First-principles data

compound; space group; case; theory; remark; result
clean C54 TiSi₂(001) versus amorphous HfO₂ with 6.7 OH groups per nm²; -; "initial uptake of tetrakis(dimethylamido)hafnium after the inhibitor 3-hexyne (100 Pa; a layer with a one-molecule gap in each cell wherever it stays), precursor at 10 Pa"; transition-state theory on optB88-vdW//r²SCAN+rVV10 (no better than guessing on published processes); "r2SCAN+rVV10 missed its lab check on sticking probabilities; first steps on ideal surfaces, not a film's selectivity; one patch of a glass that a learned potential made; the slab has a lower form; this approach missed its lab check on selectivity; uptake on TiSi2(001) is rough"; "log10 of the uptake rate on TiSi2(001) over that on HfO2 (250 °C) -4.8; log10 of the uptake rate on TiSi2(001) over that on HfO2 (350 °C) -5.8"
gaseous RhCl(CO)2; -; name: dicarbonylchlororhodium; binary-encounter-Bethe (BEB) theory on Hartree-Fock orbitals with an ωB97M-V threshold; "not checked against measurements; Hartree-Fock's electronic state may differ from DFT's"; "electron-impact ionization rate coefficient (Maxwellian electrons, kT = 2 eV) 2.9e-16 m³/s; electron-impact ionization rate coefficient (Maxwellian electrons, kT = 3 eV) 2.4e-15 m³/s; electron-impact ionization rate coefficient (Maxwellian electrons, kT = 5 eV) 1.5e-14 m³/s; electron-impact ionization rate coefficient (Maxwellian electrons, kT = 10 eV) 8.1e-14 m³/s"
Si; Fd3̄m; in shear on (001) along [100], other stresses relaxed; RPBE; past the first instability in r2SCAN; "true shear stress (at 24.5% shear strain) 12.9 GPa; true shear stress (at 26.2% shear strain) 12.8 GPa; true shear stress (at 28% shear strain) 12.2 GPa"
C; Fd-3m; Hf on C's site, neutral; DFT (PBEsol); from a small supercell, whose images affect the defect strongly; "distance from Hf to C (the 3 nearest C) 1.87 Å; stretching force constant between Hf and C (the 3 nearest C) 37.8 eV/Å²; distance from Hf to C (the 4th nearest C) 2.10 Å; stretching force constant between Hf and C (the 4th nearest C) 16.8 eV/Å²"
the gas-phase dissociative ionization e⁻ + NHiPr → NiPr + H⁺ + 2 e⁻; -; parent molecule: isopropylaminyl radical; r²SCAN-D4//ωB97X-D3(BJ); not checked against measurements; thermochemical threshold energy at 0 K 17.17 eV
cyclo[CH(O)CHCHCHCHCH]_ad + O_ad → cyclo[CCHCH(O)CHCHCH]_ad + OH_ad on the (211) surface of Rh; -; -; harmonic transition-state theory on RPBE//rev-vdW-DF2; -; log10 of the backward rate constant in s⁻¹ (300 °C, per site at unit coverages) 6.4
a-Ta₂O₅ (4.7 OH/nm²); -; "MoCl5 adsorbed on a full inhibitor layer of butylphosphonic acid (bound by BuPO3H2 + OH* → PC4H10O3* + H2O; 4.7 per nm²), less one molecule per cell,, 1.27 nm² cell"; transition-state theory on optB88-vdW//r²SCAN+rVV10; "not checked against measurements; one patch of a glass that a learned potential made; the reference layer relaxed to a lower form; the slab has a lower form; with estimated vibrations"; "Arrhenius activation energy of molecular desorption (400 °C) 1.13 eV; log10 of the rate constant of molecular desorption in s⁻¹ (250 °C) 6.0; log10 of the rate constant of molecular desorption in s⁻¹ (400 °C) 8.4; log10 of the rate constant of molecular desorption in s⁻¹ (550 °C) 10.0"
nonpolar o-phase (Pbcn) Hf₀.₅Zr₀.₅O₂ (001) film with 8 layers of metal ions and vacuum on both sides; -; indexed on a 5.0 × 5.7 × 5.2 Å cell, Hf and Zr in alternate planes, bare; one-shot HSE06 on r²SCAN+rVV10 orbitals and geometries; not checked against measurements; "surface energy (mean of both faces) 1.59 J/m2; energy relative to the bulk monoclinic (P21/c) phase 431.5 meV per cation; energy of the crystal that it was cut from relative to the bulk monoclinic (P21/c) phase 82.6 meV per cation"
Na–V pair (neutral atoms, isolated); -; lowest electronic state found, the interaction energy over the bare nuclei's repulsion; scalar-relativistic r²SCAN; "not checked against measurements; r2SCAN's free V atom has a configuration that isn't the lowest in CCSD(T)"; "screening function (1.3 Å apart) 0.00552; screening function (1.4 Å apart) 0.00391; screening function (1.5 Å apart) 0.00282; screening function (1.6 Å apart) 0.00208; screening function (1.8 Å apart) 0.00118; screening function (2 Å apart) 0.000562"
AlRu; Pm3̄m; Ru self-interstitial (Ruᵢ); PBEsol + defect scattering theory; "not checked against measurements; may not be converged with the cell's size; a host atom left its site as it relaxed"; residual resistivity in the dilute limit 20.4 μΩ cm per at.%
antipolar Pbca phase of Hf₀.₅Zr₀.₅O₂ with Y substituted on 6.25% of the cation sites and 1.56% of the O sites vacant for charge compensation; -; clamped to the polar phase's (001) plane at -2% biaxial strain, in its own lowest orientation, one quasi-random Hf15Zr15Y2O63 cell; r²SCAN+rVV10; -; "effective coordination number of O 3.4; mean bond length of O 2.141 Å"
4H-SiC; P63mc; Ti on Si's site next to a vacancy of C, 4H polytype, charge +1, spin 1/2, on the hexagonal site of C and the quasi-cubic site of Si, about Cs symmetry, nucleus: Si with 4 C at 1.88 to 1.93 Å, 4.79 Å from the atom with the most spin; hybrid DFT (HSE06); -; "net spin on the atom (in its Voronoi cell) 0.018 electrons; net s spin on the atom (in its PAW sphere) 0.002 electrons; net p spin on the atom (in its PAW sphere) 0.008 electrons; net d spin on the atom (in its PAW sphere) 0.003 electrons"
a shorted capacitor of tetragonal (P4mm) PbTiO3 (001) between Pt(001) electrodes; -; 9 cation planes thick, ending in TiO2, fcc Pt strained to fit the film, abrupt single-domain model; HSE06 band edges on the r²SCAN+rVV10 line-up; "this method missed its lab check; the film is so thin that its interfaces distort its middle; a band edge is near the Fermi level in r2SCAN+rVV10, so carriers may spill into the film"; "electron barrier (interface that the polarization points away from) 1.21 eV; electron barrier (interface that the polarization points toward) 0.59 eV; hole barrier (interface that the polarization points away from) 1.69 eV; hole barrier (interface that the polarization points toward) 2.31 eV"
gaseous GaH3(PMe3); -; name: trihydrido(trimethylphosphine)gallium; ωB97M-V//ωB97X-D3(BJ); "not checked against measurements; the ion is at best metastable; a dipole-bound anion wouldn't show in this basis"; adiabatic electron affinity (the anion is in loosely held pieces) -0.42 eV
the reaction RuCl2(CO)3* → RuCl(CO)3* + Cl* on Ru/Si-terminated CsCl-type RuSi(110); -; -; r²SCAN+rVV10//rev-vdW-DF2; the same calculation in rev-vdW-DF2 missed its lab check; "activation barrier from the adsorbed reactant 0.27 eV; energy of the transition state relative to the gas-phase reactant -3.10 eV"
amorphous Si3N4 with 4.3 NH2 and 4.3 NH per nm²; -; reaction N-H* + MoO2Br2 → N-MoO2Br* + HBr, 1.16 nm² cell; optB88-vdW//r²SCAN+rVV10; "not checked against measurements; its edge-sharing tetrahedra may be unusually reactive; one patch of a glass that a learned potential made; the adsorbed by-product has given its proton to another atom; the slab has a lower form"; "reaction energy (from the separated reactants to the adsorbed products) -1.48 eV; desorption energy of the gaseous product 1.34 eV"
the gas-phase reaction BiEt3 + H2O → BiEt2(OH) + C2H6; -; -; r²SCAN-D4//PBE0-D3(BJ); "not checked against measurements; the barrier from the reactants' complex may be much higher"; activation enthalpy at 298 K (one step, from separated reactants) 135.3 kJ/mol
the reactant complex of the gas-phase protolysis WH2Cp2 + HI → WHCp2I + H2; -; singlet; PW6B95-D3(BJ)//ωB97X-D3(BJ); not checked against measurements; enthalpy at 298 K relative to the separated reactants -32.3 kJ/mol
CH₃NH₂ on Si-terminated hexagonal MoSi₂(101̄1); -; -; optB88-vdW//rev-vdW-DF2; the same calculation in rev-vdW-DF2 missed its lab check on binding energies; "harmonic free energy of adsorption at 10 Pa (200 °C) 0.04 eV; harmonic free energy of adsorption at 10 Pa (300 °C) 0.29 eV; harmonic free energy of adsorption at 10 Pa (400 °C) 0.54 eV"
Si–Cl bond cleavage in SiCl₃-Cl by HF in aqueous solution; -; 3 further explicit waters, etchant at 1 mol/L, associative path; PBE0-D3(BJ)/SMD//B3LYP-D4; "this method missed its lab check; the change with temperature is unreliable"; log10 of the Eyring rate per bond in s⁻¹ (80 °C, 1 mol/L of etchant) 2.3
reaction ZrCl* → Zr* + Cl* on Si-terminated ZrSi2(021) (axes c < a < b); -; -; RPBE//rev-vdW-DF2; -; activation barrier from the adsorbed reactant 1.64 eV
GaN; -; N-Al pair (Nᵢ–Al_Ga), charge +2, spin 1/2, about C1 symmetry, nucleus: Ga with 4 N at 1.92 to 1.97 Å, 5.36 Å from the atom with the most spin; DD-PBE0 on HSE06 geometries; the isotropic part lacks core polarization; "isotropic ⁶⁹Ga hyperfine coupling a 8.51 MHz; axial ⁶⁹Ga hyperfine coupling b (A∥ = a + 2b) 0.88 MHz"
neodymium-doped HfO₂ in the polar Pca2_1 phase, Nd on 6.25% of cation sites with compensating V_O on 1.56% of O sites; -; stress-free, one quasi-random Hf30Nd2O63 cell; DFT-LDA; not checked against measurements; mean optical permittivity 5.12
CO adsorbate on Ir(111); -; -; RPBE//rev-vdW-DF2; the same calculation in rev-vdW-DF2 missed its lab check; "adsorption energy (negative if bound) -1.80 eV; formation energy (against CH4(g), H2O(g) and H2(g)) 0.92 eV"
Si₃N₄/GaN system (polar GaN orientations); -; "N atom (bonded to 2 Si at 1.74 to 1.75 Å and 1 Ga at 1.92 Å; 3.0 Å from the defect's centre; 1.1 Å into the amorphous Si3N4 from the interface at the Ga face (0001) of GaN) at an N vacancy (charge 0; spin moment 1 μB; 1.4 Å into the GaN from the interface at the Ga face (0001) of GaN) in a stack"; PBEsol ΔSCF on HSE06 geometries; "atoms' shifts narrowly missed their lab check; one small model of the interface; includes this model's interface dipole"; "initial-state part of the N 1s shift (relative to the mean line inside the GaN without the defect) -0.58 eV; final-state (screening) part of the N 1s shift (relative to the mean line inside the GaN without the defect) 0.34 eV"
(112̄0)-oriented α-AlF₃; -; reaction Al* + 3 F* + 2 Al(CH3)3(g) → Al vacancy + 3 AlF(CH3)2(g) at a top Al atom (originally bonded to 5 F), 1.39 nm² cell; r²SCAN+rVV10; this method missed its lab check on which materials etch; overall reaction energy per atom removed 3.74 eV
Ga₂O₃ in the amorphous state; -; "O atom (neighbours Ga at 1.89 Å (which has 5 O), Ga at 1.90 Å (4 O), Ga at 1.93 Å (4 O); 3.84 Å from the defect) at an O vacancy (charge +2; the missing O was bonded to 3 Ga; nearest metals Ga at 1.7 Å, Ga at 2.0 Å, Ga at 2.0 Å, Ga at 3.0 Å and Ga at 3.5 Å)"; HSE06 ΔSCF on r²SCAN geometries; "not checked against measurements; a learned potential made the glass; includes a lasting rearrangement of the glass; without the cell's charged background, about 0.2 eV higher per unit of positive charge"; core-level O 1s binding-energy shift (relative to its element's mean in the defect-free film) 0.60 eV
fragmentation of adsorbed Ta(CH₃)₃Cl₂ into Ta(CH₃)₂Cl₂ and CH₃ adspecies on Al-terminated Al₃Ta(110); -; -; rev-vdW-DF2; "this method missed its lab check; DFT didn't follow the whole path"; energy of the transition state relative to the gas-phase reactant -0.23 eV
bare Ru(0001); -; "reaction C4H11OSi* + H2O → SiMe3(OMe) + OH* at a full inhibitor layer of methoxytrimethylsilane (bound by SiMe3(OMe) → SiC4H11O* + ½ H2; 2.5 per nm²), 1.57 nm² cell"; optB88-vdW//r²SCAN+rVV10; "r2SCAN+rVV10 missed its lab check on layers' densities and losses; some of the layer's molecules broke further as it was packed"; "transition-state energy (relative to the separated reactants) 0.39 eV; reaction energy (from the separated reactants to the adsorbed products) -0.41 eV; reaction energy (from the separated reactants to the separated products) 0.46 eV; reaction energy (from the separated reactants to the separated products, with the surface annealed) 0.29 eV; desorption energy of the gaseous product 0.86 eV"
α-quartz SiO2(0001) with 9.7 F per nm²; -; recoil ejection of SiF2 from the surface, kick along the outward normal to the group SiF2 as a whole, which has 2 Si-O bonds to the surface and whose Si lies 1.29 Å below the highest atom, 1.44 nm² cell at 0 K, one trajectory after a recoil of 17.83 eV; r²SCAN molecular dynamics; may be off, as the trajectory didn't conserve energy well; "greatest force pulling the SiF2 back 9.44 eV/Å; rise of the SiF2 at the greatest force 1.14 Å; angle of its flight from the normal (as the SiF2O comes clear) 45 degrees; kinetic energy of its lateral motion (as the SiF2O comes clear) 0.33 eV; kinetic energy of its rotation and vibration (as the SiF2O comes clear) 0.96 eV; kinetic energy of the slab (as the SiF2O comes clear) 5.27 eV"
AlCl adsorbed on Mo(110); -; 1.12 nm² cell; r²SCAN+rVV10//rev-vdW-DF2; not checked against measurements; mean adsorption energy per adsorbate (negative if bound) (13.4 per nm²) -2.74 eV
TiN; Fm3̄m; W diffusion via vacancies, on Ti's site, paired with a vacancy of Ti; PBEsol on r²SCAN geometries; "not checked against measurements; activation energies built on it missed their lab check"; "migration barrier (in all three dimensions) 4.66 eV; top of the highest hop in which the guest moves (above the lowest guest-vacancy pair) 4.66 eV"